DFT results

When a surface Al atom (bonded to F and 3 O, and to F of the adsorbate; 1.3 Å below the adsorbate-free surface's top heavy atom) beside reacted XeF2 (split into Xe (with no bond to the surface) and 2 × F (on Al)) on F/a-Al2O3 at 7.2 F atoms nm⁻² (θ = 0.90 nm⁻²) is calculated with HSE06 ΔSCF on r2SCAN+rVV10 geometries (remark: its lab check passed, but had no case like this; one small patch, and a learned potential made the glass; the surface is metastable, as it has a lower form; its calibration, in a metal, may not carry over; other products may be lower), the BE(Al 2p3/2) relative to E_vac of the surface prior to adsorption (single-line experimental calibration) is 81.60 eV.
We ran PBEsol ΔSCF on r2SCAN+rVV10 geometries on a surface Al atom (bonded to 6 Ni and 4 Al, and to As of the adsorbate; level with the adsorbate-free surface's top heavy atom; one of 2 alike) beside reacted AsH3 (split into AsH (on Al and Ni) and 2 × H (on Ni)) on clean (110) surface of NiAl (θ = 1.08 nm⁻²) (remark: its lab check passed, but had no case like this; its calibration, in a metal, may not carry over; other products may be lower) and found that its Al 2p3/2 core-level binding energy relative to E_F (calibrated against one experimental peak) is 72.73 eV.